Simulation summary

Within ωB97M-V//ωB97X-D3(BJ), the gas-phase reaction Mo(cyclo[CH2CHCHCHCHCHCH])(CO)2 + Si(OH)(OSiH3)3 → MoH(OSi(OSiH3)3)(cyclo[CH2CHCHCHCHCHCH])(CO)2 (second reactant: a molecular model of a lone silanol; surface modeled: silica) (remark: not checked against measurements; the path may end in a higher isomer of the product) is found to have a reaction enthalpy at 298 K of -97.2 kJ/mol, a Gibbs energy of reaction at 100 °C and 1 bar of -12.9 kJ/mol, a Gibbs energy of reaction at 200 °C and 1 bar of 10.5 kJ/mol, a Gibbs energy of reaction at 300 °C and 1 bar of 33.8 kJ/mol and a Gibbs energy of reaction at 400 °C and 1 bar of 57.0 kJ/mol. the gas-phase reaction cyclo[CH2CH2CHCHCHCHCHCH] → cyclo[CCHCH2CHCHCHCHCH] + H2 was studied in RPBE//PBE0-D3(BJ) (remark: not checked against measurements; a species has a lower, rearranged form), where its reaction enthalpy at 298 K equals 81.0 kJ/mol. the gas-phase protolysis Ni(EtCp)2 + CH3OH → Ni(CH3O)(EtCp) + EtCpH (EtCpH: 1-ethylcyclopentadiene) was studied in r²SCAN-D4//ωB97X-D3(BJ) (remark: the same calculation in ωB97M-V missed its lab check on transition metals' reaction enthalpies), where its reaction enthalpy at 298 K equals 93.3 kJ/mol. Within PW6B95-D3(BJ)//ωB97X-D3(BJ), the gas-phase protolysis TaH2Cp2I + HI → TaHCp2I2 + H2 (remark: the same calculation in ωB97M-V missed its lab check on transition metals' reaction enthalpies) is found to have a reaction enthalpy at 298 K of -80.1 kJ/mol. the gas-phase formation of WO(CH₃S)Cl₃ and HCl from WOCl₄ and CH₃SH by protonolysis was studied in PW6B95-D3(BJ)//ωB97X-D3(BJ) (remark: the same calculation in ωB97M-V missed its lab check on transition metals' reaction enthalpies), where its reaction enthalpy at 298 K equals 7.2 kJ/mol. Within PW6B95-D3(BJ)//ωB97X-D3(BJ), the gas-phase abstraction GeH4 + O → GeH3 + OH is found to have a reaction enthalpy at 298 K of -71.1 kJ/mol. the gas-phase ligand exchange Ti(N(CH3)2)2Cl2 + BH3 → TiH(N(CH3)2)2Cl + BH2Cl was studied in CCSD(T)//ωB97X-D3(BJ) (remark: not checked against measurements), where its reaction enthalpy at 298 K equals 98.8 kJ/mol. the gas-phase abstraction pathway from Zn(C₂H₅)₂ + NH₂ to Zn(CH₃CH)(C₂H₅) + NH₃ was studied in PBE0-D3(BJ)//ωB97X-D3(BJ), where its reaction enthalpy at 298 K equals -51.4 kJ/mol. the gas-phase ligand exchange HfF4 + BCl3 → HfClF3 + BCl2F was studied in CCSD(T)//ωB97X-D3(BJ) (remark: not checked against measurements), where its reaction enthalpy at 298 K equals -38.7 kJ/mol. the gas-phase abstraction pathway from RuF₅ + CH₃ to RuF₄ + CH₃F was studied in PW6B95-D3(BJ)//ωB97X-D3(BJ) (remark: the same calculation in ωB97M-V missed its lab check on transition metals' reaction enthalpies), where its reaction enthalpy at 298 K equals -216.4 kJ/mol. RuOF₄(g) + (CH₃)₂NNH₂(g) → RuO(CH₃N(CH₃)NH)F₃(g) + HF(g) was studied in r²SCAN-D4//ωB97X-D3(BJ) (remark: the same calculation in ωB97M-V missed its lab check on transition metals' reaction enthalpies; spin-contaminated), where its reaction enthalpy at 298 K equals -131.3 kJ/mol. the gas-phase oxidative addition Ir(MeCp) + SiHCl3 → IrH(SiCl3)(MeCp) was studied in r²SCAN-D4//ωB97X-D3(BJ) (remark: the same calculation in ωB97M-V missed its lab check on transition metals' reaction enthalpies; strong spin-orbit coupling is left out; an atom bridges the metal and another atom in the product), where its reaction enthalpy at 298 K equals -363.5 kJ/mol. Within ωB97M-V//ωB97X-D3(BJ), the formation of CH₃SiH(CH₃)SiCl₂CH₃ from SiH(CH₃)₃ and SiCl₂ via gas-phase insertion is found to have a reaction enthalpy at 298 K of -142.1 kJ/mol, a Gibbs energy of reaction at 100 °C and 1 bar of -83.6 kJ/mol, a Gibbs energy of reaction at 200 °C and 1 bar of -67.1 kJ/mol, a Gibbs energy of reaction at 300 °C and 1 bar of -50.7 kJ/mol and a Gibbs energy of reaction at 400 °C and 1 bar of -34.3 kJ/mol. Within PW6B95-D3(BJ)//ωB97X-D3(BJ), the gas-phase abstraction Ru(PhEt)(chd) + F → Ru(cyclo[C(CHCH3)CHCHCHCHCH])(chd) + HF (PhEt: ethylbenzene, chd: 1,3-cyclohexadiene) (remark: the same calculation in ωB97M-V missed its lab check on transition metals' reaction enthalpies) is found to have a reaction enthalpy at 298 K of -193.7 kJ/mol. the homogeneous gas reaction in which GaHF₂ and BH₃ swap ligands to yield GaH₂F and BH₂F was studied in PBE0-D3(BJ)//ωB97X-D3(BJ) (remark: not checked against measurements), where its reaction enthalpy at 298 K equals -64.5 kJ/mol. the gas-phase formation of Hf(OH)₄ and HCl from Hf(OH)₃Cl and H₂O by protonolysis was studied in ωB97M-V//ωB97X-D3(BJ) (remark: this method missed its lab check on transition metals' reaction enthalpies), where its reaction enthalpy at 298 K equals 37.9 kJ/mol, its Gibbs energy of reaction at 100 °C and 1 bar equals 34.7 kJ/mol, its Gibbs energy of reaction at 200 °C and 1 bar equals 34.0 kJ/mol, its Gibbs energy of reaction at 300 °C and 1 bar equals 33.3 kJ/mol and its Gibbs energy of reaction at 400 °C and 1 bar equals 32.4 kJ/mol.